DFT results

We ran TASK on interstitial hydrogen close to the interface of SiO2 with the (11-20) face of 4H-SiC (in 4H-SiC at 6.8 Å from interface 1, charge-dependent bonding: 1 C + 1 Si (+1), 4 Si (-1)) (remark: one site in one model; a metastable level in HSE06; its depth differs with its charge; the same calculation in HSE06 missed its lab check) and found that its trap energy ET − EV for the 0/-1 transition, with EV of 4H-SiC is 0.75 eV.
When interstitial oxygen close to the interface of Al2O3 with the (0001) face of 4H-SiC (depth 5.2 Å in the amorphous Al2O3 from interface 2 with the C-face (000-1) 4H-SiC, bonds to 2 Al when charged 0, to 3 Al when charged -2) is calculated with HSE06 (remark: one site in one model; a metastable level; the defect moves or rebonds away from this site; this method missed its lab check), the trap energy ET − EV for the 0/-1 transition, with EV of 4H-SiC is 0.92 eV, the depth of the 0/-1 charge transition level below the conduction band edge of 4H-SiC is 2.21 eV, the thermodynamic charge-state transition energy (0/-1) measured from the valence band top of amorphous Al2O3 is 2.90 eV and the E_CBM(a-Al2O3) − ε(0/-1) is 2.54 eV.